Within HSE06+D3, a sheet of CaS2C2O6F6 (R-3) (2 layers) is found to have a mean nearest-neighbour distance of 1.440 Å, a z_max − z_min of the atomic positions of 18.56 Å and an average layer-to-layer distance of 10.51 Å.
Within vdW-DF-cx, the (11-20) surface plane of hexagonal Sn2Cu2Pd (P-6m2, hexagonal) (8.8 Å slab) (remark: doubtful) is found to have a mean density of states in a window of roughly ±0.2 eV centred on E_F of 0.491 states/eV per atom.